1. amorphous InGaZnO4 (cooled at 270 K/ps), O atom (bonded to 2 In and 1 Ga; 2.63 Å from the defect) at an O vacancy (charge 0; the missing O was bonded to 1 In and 2 Ga; nearest metals Ga at 1.4 Å, Ga at 1.5 Å, In at 2.3 Å, In at 3.3 Å and In at 3.7 Å): DFT-r2SCAN (remark: not checked against measurements; a learned potential made the glass; includes a lasting rearrangement of the glass; with the core hole its sign may differ) O 1s binding energy shift in the initial-state approximation, relative to the O mean in the pristine film 0.61 eV, defect-induced initial-state shift in the O 1s binding energy of the same atom 0.56 eV